Calculated properties

[r²SCAN] MgZn3S3Te in P3m1: lattice constant a = 3.994 Å, lattice constant c = 26.08 Å, density = 4.094 g/cm³, mean distance to the nearest neighbour = 2.384 Å
[PBEsol] L12 VPd3, spins up-up-down-down: density of states within about 0.4 eV of the Fermi level = 1.211 states/eV per atom, largest spin moment on one atom = 1.165 μB, energy relative to the parallel start = 88.93 meV per V atom
[PBEsol] La2PbSnO6 in R3: computed smallest direct gap = 2.738 eV
[r²SCAN] PbTi3O7 in P21/m, +1.5% uniaxial strain along [010]: longest distance from Ti to its first shell of neighbours = 2.278 Å, mean transverse strain = -0.542 %
[vdW-DF-cx] HfMo3N4 in C2/m: density of states within about 0.2 eV of the Fermi level = 0.355 states/eV per atom
[r²SCAN-L] Pb2Cd4Se3Te3 in Cm, at 3 GPa: electron effective mass = 0.49 m_e
[rev-vdW-DF2] SbN9 in R-3, at 0.5 GPa: onset of strong absorption (10 per μm) = 3.304 eV, reflectance at 589 nm = 19.49 %, refractive index at 589 nm = 2.581, extinction coefficient at 589 nm = 0.000, refractive index at 193 nm = 0.983, extinction coefficient at 193 nm = 2.009
[PBEsol] CeZnIn in P63/mmc, +2.25% biaxial strain in the (11-20) plane, other dimensions held: magnetic moment = 0.3 μB/atom